Simulation summary

r²SCAN+rVV10 run on Ba2PCl (R-3m) finished: per-axis rms displacement of Ba atoms from equilibrium at 0 K = 0.041 Å, per-axis rms displacement of P atoms from equilibrium at 0 K = 0.057 Å, per-axis rms displacement of Cl atoms from equilibrium at 0 K = 0.067 Å
r2SCAN run on Hf3Cu4Si2 (P-62m, no. 189) finished: per-axis rms displacement of Hf atoms from equilibrium at 298 K = 0.064 Å, per-axis rms displacement of Cu atoms from equilibrium at 298 K = 0.075 Å, per-axis rms displacement of Si atoms from equilibrium at 298 K = 0.065 Å